DFT results

PBE predicts that zinc-blende BP (+1.5% uniaxial strain along [111]) has a lowest zone-center optical phonon frequency (negative if imaginary) of 777.0 cm-1.

MACE-MPA-0 (machine-learned potential) predicts that InTa₄Te₄Se₄ (F4̄3m, #216) has a lowest zone-center optical phonon frequency (negative if imaginary) of 44.71 cm-1.

PBE gives HfGe₃O₈ (Immm, #71) a lowest zone-center optical phonon frequency (negative if imaginary) of 52.16 cm-1.

SevenNet-0 (machine-learned potential) predicts that IrPtAl2 (P4/mmm) (+2% biaxial strain in the (001) plane) has a lowest zone-center optical phonon frequency (negative if imaginary) of -35.76 cm-1.

PBEsol gives NaAsSeTe (R3m) a lowest zone-center optical phonon frequency (negative if imaginary) of 91.97 cm-1.

PBE predicts that Al₃P₂As (P3m1, #156) has a lowest zone-center optical phonon frequency (negative if imaginary) of 78.70 cm-1 and a ⟨ε∞⟩ of 8.571.

PET-OMat-S (machine-learned potential) predicts that TaZnLi₂O₄ (P6̄m2, #187) has a lowest zone-center optical phonon frequency (negative if imaginary) of 49.40 cm-1.

PBE gives SnBaF₆ (R3̄, #148) (remark: doubtful) a lowest zone-center optical phonon frequency (negative if imaginary) of 34.46 cm-1.

PBE+rVV10L predicts that 1H-AlCaSi (P6̄m2, #187) (+1.5% biaxial strain in the (0001) plane) has a lowest zone-center optical phonon frequency (negative if imaginary) of 110.9 cm-1.

PBE gives TiGe₃O₈ (C2/m, #12) a lowest zone-center optical phonon frequency (negative if imaginary) of 109.7 cm-1, a ⟨ε∞⟩ of 5.295 and a n_avg (long-wavelength limit, mean over directions) of 2.301.

PBE predicts that Al₂InN₃ (Immm, #71) (on the lattice of GaAl2N3) has a lowest zone-center optical phonon frequency (negative if imaginary) of 162.8 cm-1.

PET-OMat-S (machine-learned potential) predicts that Ni₉Pt₂Mn (P4/mmm, #123) has a lowest zone-center optical phonon frequency (negative if imaginary) of 81.52 cm-1.

PBE gives a sheet of AsSbSTe2 a lowest zone-center optical phonon frequency (negative if imaginary) of -68.49 cm-1.

SevenNet-0 (machine-learned potential) predicts that NiSi (Pmmn, #59) (+1.2% biaxial strain in the (010) plane) (remark: doubtful: it relaxed to a cell whose proportions differ from the given one's by over 8%) has a lowest zone-center optical phonon frequency (negative if imaginary) of 153.5 cm-1.

PET-MAD-S 1.6 (machine-learned potential) predicts that TlKAs2F12 (P-1) has a lowest zone-center optical phonon frequency (negative if imaginary) of 41.91 cm-1.

PET-OMat-S (machine-learned potential) gives Sr2MgMoO6 (I4/m) (+1.2% uniaxial strain along [100]) a lowest zone-center optical phonon frequency (negative if imaginary) of -30.43 cm-1.

PBEsol gives ordered Hg₀.₅Zn₀.₅Se (P3m1, #156) a lowest zone-center optical phonon frequency (negative if imaginary) of 29.59 cm-1.

PET-MAD-S 1.6 (machine-learned potential) gives CaMgH4 (P4/mmm) a lowest zone-center optical phonon frequency (negative if imaginary) of 163.9 cm-1.

PBEsol gives ordered Sn₀.₅Si₀.₅O₂ (Cmmm, #65) a lowest zone-center optical phonon frequency (negative if imaginary) of 135.0 cm-1, a ⟨ε∞⟩ of 4.080 and a n_avg (long-wavelength limit, mean over directions) of 2.020.

MACE-MPA-0 (machine-learned potential) gives CuFeZr2O6 (R3) a lowest zone-center optical phonon frequency (negative if imaginary) of 76.96 cm-1.

r2SCAN gives ZrTi2N3 (P-3m1) (at 7.5 GPa) a lowest zone-center optical phonon frequency (negative if imaginary) of 175.4 cm-1.

PET-MAD-S 1.6+D3(BJ) (machine-learned potential) gives ordered Hg₀.₅Zn₀.₅S (R3m, #160) a lowest zone-center optical phonon frequency (negative if imaginary) of 31.83 cm-1.

PBE gives an ultrathin sheet of TaS₂ a lowest zone-center optical phonon frequency (negative if imaginary) of 216.4 cm-1.

PBE gives AlInCu (F4̄3m, #216) (on the lattice of AuInAl) a lowest zone-center optical phonon frequency (negative if imaginary) of 128.2 cm-1.

MACE-MPA-0 (machine-learned potential) gives TaScBa₂O₆ (Pmm2, #25) a lowest zone-center optical phonon frequency (negative if imaginary) of -91.12 cm-1.

optB88-vdW gives wurtzite GaN (P63mc) (+2.4% uniaxial strain along [1-100], other dimensions held) a lowest zone-center optical phonon frequency (negative if imaginary) of 125.3 cm-1.

SevenNet-0 (machine-learned potential) gives LuHgSn (F-43m) a lowest zone-center optical phonon frequency (negative if imaginary) of 95.27 cm-1.

PBE predicts that Al₃YN₄ (Cmmm, #65) has a lowest zone-center optical phonon frequency (negative if imaginary) of 129.9 cm-1 and a ⟨ε∞⟩ of 6.926.

PET-OMat-S (machine-learned potential) gives CoFeLi₂O₄ (C2/m, #12) a lowest zone-center optical phonon frequency (negative if imaginary) of 191.0 cm-1.

MACE-MPA-0 (machine-learned potential) predicts that PbGeSi10 (Cm) has a lowest zone-center optical phonon frequency (negative if imaginary) of 54.11 cm-1.

r2SCAN+rVV10 predicts that TiN (+1.5% biaxial strain in the (001) plane, other dimensions held) has a lowest zone-center optical phonon frequency (negative if imaginary) of 484.5 cm-1.

GFN1-xTB (tight binding) gives GaB5N4P2 (Amm2) a lowest zone-center optical phonon frequency (negative if imaginary) of -247.5 cm-1.